Calculated properties

InNbO3 (space group R-3, rhombohedral) / r²SCAN / calculated gap slope with log volume: 6.42 eV / calculated least direct gap slope with log volume: 6.07 eV
CuPdF4 (space group P21/c, monoclinic) / r²SCAN / calculated gap slope with log volume: 1.90 eV / calculated least direct gap slope with log volume: 1.50 eV / log moment slope with log volume: 0.21